Task: estimate the DFT (r2SCAN) result for In4GaAlNP5 in Cm.
Answer: mean nearest-neighbour (NN) separation for indium 2.350 angstrom and mean nearest-neighbour (NN) separation for gallium 2.245 angstrom

Task: estimate the DFT (r2SCAN) result for InAl<sub>3</sub>N<sub>2</sub>PAs in Cm, No. 8.
Answer: mean nearest-neighbour (NN) separation for indium 2.200 angstrom and mean nearest-neighbour (NN) separation for aluminum 2.011 angstrom